{"compound": "F8 Mg1 Nb1 O2 V1", "space_group": "#8", "method": "LDA+U", "energy of mixing from MgV2O2F8 and MgNb2O2F8 in the C2/m structure [meV/atom]": 1.034}